Crystal; Space group; Functional; Result
Ag6Au3Sn; P21/m, No. 11; r²SCAN; heat of formation -0.02 eV/atom
CaYIr; F-43m; r²SCAN; heat of formation -0.53 eV/atom
RbLi6SbO6; R-3m, No. 166; r2SCAN shifted to the HSE06 gap; "refractive index n (λ → ∞) 1.73; ion-clamped dielectric constant 2.99; 589 nm refractive index 1.75; long-wavelength Δn 0.030; birefringence (λ = 589 nm) 0.031; Abbe no. 50"
ScHf2Zn6; P6/mmm, No. 191; r²SCAN; "unscreened Drude plasma frequency ħω_p 4.37 eV; lowest bare plasma energy over all polarisations 3.90 eV; lowest plasmon energy 15.32 eV; localised surface plasmon Q factor (−ε_1/ε_2) for 633 nm light 0.23; solar absorptance of an opaque sample 45 %; VLT (10 nm film) 37 %"